## β-SiC, substitutional vanadium impurity at the Si site, charge +1, no free-carrier scattering, 1e20 defects/cm³
PBEsol (partly with r²SCAN force constants) + T-matrix and Boltzmann transport results
remark: the same calculation in r2SCAN missed its lab check on dopants that give free carriers; the defect's scattering is probably a little low; may not be converged in the phonon mesh; from a small supercell, whose images affect the defect strongly
phonon thermal conductivity at 300 K with defect-induced force-constant changes but no mass difference: 339 W m⁻¹ K⁻¹